Within DFT-r2SCAN, KSrRhH6 (potassium strontium rhodium hydride) in F-43m, cubic (+1% biaxial strain in the (110) plane) is found to have an average volume per atom of 13.0 Å^3/atom.
Within MACE-MPA-0 (machine-learned potential), Nb3P2 (niobium phosphide) in P4/mbm, tetragonal is found to have an average volume per atom of 15.0 Å^3/atom.
Within DFT-HSE06, NaScBi2O6 (sodium scandium bismuth oxide) in R3, rhombohedral (+3% biaxial strain in the (0001) plane) is found to have a calculated bandgap of 1.49 eV.
CaPd2Ag4 intermetallic in I4/mmm, tetragonal was studied in WC, where its electronic DOS in a window of about ±0.2 eV centered on the Fermi energy equals 0.328 states/eV per atom.
SrPt2Au3 intermetallic in P6/mmm, hexagonal was studied in SevenNet-l3i5 (machine-learned potential) (remark: without LO-TO splitting), where its highest optical phonon frequency at Γ equals 167 1/cm.
Within DFT-PBEsol, SbPO5 in P4/nmm is found to have an arithmetic mean of the Voigt and Reuss shear moduli of 87.98 GPa, an isotropic Young's modulus in the Voigt–Reuss–Hill (VRH) scheme of 224.7 GPa, a second-order elastic constant C11 of 354.6 GPa, a second-order elastic constant C12 of 78.54 GPa, a second-order elastic constant C13 of 65.47 GPa and a second-order elastic constant C33 of 384.7 GPa.
Within DFT-PBEsol, Rb2CaCl2I2 in I4/mmm (+1% biaxial strain in the (001) plane) is found to have a strain energy per atom of 1.102 meV/atom and a mean in-plane stress σ_∥ (positive = tensile) of 0.464 GPa.
Cd4SbAsCl2 in I-4 was studied in DFT (LDA), where its calculated bandgap equals 0.27 eV.
Rb6OTe2 in P-3m1, trigonal was studied in DD-RSH-CAM, where its calculated min. direct gap equals 3.480 eV.
Within DFT-r2SCAN, Sc3As2S in Immm, orthorhombic (at 20 GPa) is found to have a maximum first-shell Sc–neighbour separation r_max of 2.576 Å and a volumetric change of -14.31 %.
Within DFT-r2SCAN, SrCaAg2Au2Si4 in C222, orthorhombic (on the lattice of SrCaAg2Cu2Si4) is found to have a mean distance to the closest neighbouring atom of 2.562 Å and an Au-site bond length averaged over the 4 nearest neighbours of 2.541 Å.
Sc2H2O2SeS in Pm, monoclinic was studied in SevenNet-0 (machine-learned potential), where its arithmetic mean of the Voigt and Reuss shear moduli equals 17.70 GPa, its isotropic Young's modulus in the Voigt–Reuss–Hill (VRH) scheme equals 48.23 GPa, its VRH Poisson's ratio equals 0.363, its polycrystalline longitudinal elastic wave velocity v_l equals 5.173 km s⁻¹, its polycrystalline shear wave velocity equals 2.400 km s⁻¹ and its elastic Debye temperature θ_D equals 320.2 K.